At the MACE-MPA-0 (machine-learned potential) level, substitutional Mn on the Cu site in Hf<sub>3</sub>Cu<sub>2</sub>Al<sub>7</sub> (C2/m, monoclinic) (1 in 6) shows a substitution energy of -0.03 eV.
According to r²SCAN+rVV10, substitutional Pd on the Sc site in rock salt ScSe (1 in 16) (remark: doubtful) has a substitution energy of 1.39 eV.
According to TM, substitutional Sc on the Cd site in chalcopyrite CdGeAs<sub>2</sub> (1 in 10) (remark: doubtful: it includes the strain energy of another functional's geometry) has a substitution energy of -0.64 eV.
At the PET-MAD-S 1.6 (machine-learned potential) level, Br substituting for Se (site 1 of 4) in TaSe2 (P-6m2) (1 in 24) (remark: doubtful: it includes the strain energy of another functional's geometry) shows a substitution energy of -0.39 eV.